DFT results

| Compound | Space group | System | Method | Resistivity–mean free path product for transport along a, constant-λ approximation [×10⁻¹⁶ Ω m²] | ρ₀λ product along b (constant mean free path approximation) [×10⁻¹⁶ Ω m²] | (ρ₀λ)_c, constant mean free path [×10⁻¹⁶ Ω m²] | Resistivity × mean free path (constant MFP, based on direction-averaged conductivity) [×10⁻¹⁶ Ω m²] |
|---|---|---|---|---|---|---|---|
| Li2Rh3B2 | Pbam, #55 | r2SCAN-relaxed structure, c < a < b | PBEsol | 23.5 | 27.0 | 18.2 | 22.3 |